Ba4AsCl5 (Immm); vdW-DF-C09; volume 34.9 Å³ per atom
Heusler Ru2SnZr, +0.5% biaxial strain in the (001) plane; DFT-PBEsol; density of states within about 0.2 eV of the Fermi level 0.110 states/eV per atom; energy relative to the unstrained cell 0.986 meV/atom; mean in-plane stress, positive in tension 1.925 GPa
trigonal In2GaN3 (indium gallium nitride) (P-3m1, no. 164); PET-MAD-S 1.6 (machine-learned potential); volume 11.5 Å³ per atom
triclinic CuHfHgNaSSe3 (P1, no. 1); DFT-PBEsol; lowest optical phonon at the zone centre (negative if imaginary) 31.18 cm⁻¹
orthorhombic Sr2CaSb2 (strontium calcium antimonide) (Cmc2_1, no. 36); mBEEF; formation energy -1.11 eV per atom
monoclinic ordered ZnS0.6Te0.4 (C2, no. 5), +3% uniaxial strain along [010]; DSH; calculated smallest direct gap 2.788 eV
trigonal Al3BiInP3 (P3m1, no. 156); DFT-PBEsol; elastic constant C33 131.3 GPa; elastic constant C44 24.90 GPa; Poisson's ratio (Hill average) 0.313; longitudinal speed of sound in a polycrystal 4.912 km/s; transverse speed of sound in a polycrystal 2.564 km/s; elastic Debye temperature 295.6 K
Ti3C2Sn MAX phase (P63/mmc); DFT-HSE06; density of states within about 0.4 eV of the Fermi level 0.251 states/eV per atom
3R-WS2 (R3m), +3.6% uniaxial strain along [11-20], other dimensions held; r2SCAN+D3(BJ); calculated smallest direct gap 1.710 eV; vs observed: unstrained WS2 (3R, R3m): smallest direct gap = 2.06 eV (77 K, A exciton transition energy, exciton binding not added)
cubic RhPtAl2 intermetallic (Fm-3m, no. 225); r2SCAN+SOC; density of states within about 0.2 eV of the Fermi level 0.623 states/eV per atom; mean Fermi velocity 4.829 10⁵ m/s; energy relative to the I4/mmm structure 30.28 meV/atom
cubic Zr3SnO8 (zirconium tin oxide) (P-43m, no. 215); PET-OMat-S+D3(BJ) (machine-learned potential); volume 11.3 Å³ per atom
tetragonal TiIrCo2 intermetallic (P4/mmm, no. 123); DFT-PBEsol; density of states within about 0.2 eV of the Fermi level 1.080 states/eV per atom; mean Fermi velocity 3.062 10⁵ m/s; shear modulus (Hill average) 142.9 GPa; Young's modulus (Hill average) 364.0 GPa; elastic constant C11 386.6 GPa; elastic constant C12 230.0 GPa
tetragonal TaNiAl2 intermetallic (P4/mmm, no. 123); HISS; elastic Debye temperature 462.4 K
In2AlGaSe4 (I-42m); DFT (LDA); longitudinal speed of sound in a polycrystal 3.651 km/s; transverse speed of sound in a polycrystal 2.174 km/s; elastic Debye temperature 248.1 K
baddeleyite-type NOTa, +2% biaxial strain in the (001) plane; DFT-r2SCAN; longest distance from Ta to its first shell of neighbours 2.204 Å; strain normal to the (001) plane -1.407 %
tetragonal BaBiBrO2 (I4mm, no. 107), on the lattice of BaBiO2I; WC; calculated band gap 1.55 eV
tetragonal Ti3Mo2Rh intermetallic (P4/mmm, no. 123); PET-OMAD-S (machine-learned potential); shear modulus (Hill average) 41.30 GPa; Young's modulus (Hill average) 114.8 GPa; elastic constant C11 238.2 GPa; elastic constant C12 154.5 GPa; elastic constant C13 126.8 GPa; elastic constant C33 268.7 GPa
rhombohedral ordered Sn0.5Ge0.5S0.5Se0.5 (R3m, no. 160), at 1 GPa; DFT-r2SCAN; lattice constant a 3.975 Å; lattice constant c 20.88 Å; density 5.272 g/cm³; mean distance to the nearest neighbour 2.680 Å; shortest distance from Ge to its first shell of neighbours 2.659 Å; longest distance from Ge to its first shell of neighbours 2.995 Å
rhombohedral Hg3Mg2OTe4 (R3m, no. 160); DFT-PBEsol; formation energy -0.32 eV per atom
LaBiO2I2 (P4mm); rVV10; volume 26.1 Å³ per atom
hexagonal GaTe, +1.8% shear strain between [11-20] and [1-100]; r2SCAN+D3(BJ); energy relative to the unstrained cell 0.932 meV/atom; shear stress 0.545 GPa
tetragonal CaZrIr intermetallic (P4/nmm, no. 129); rSCAN; calculated band gap 0.00 eV
monoclinic ordered Sr0.75Ca0.25Se2 (P2, no. 3), +0.8% uniaxial strain along [001]; PET-MAD-S 1.6+D3(BJ) (machine-learned potential); volume 28.0 Å³ per atom
Ti5TaAu2 (P-4m2); DFT-PBEsol; formation energy -0.38 eV per atom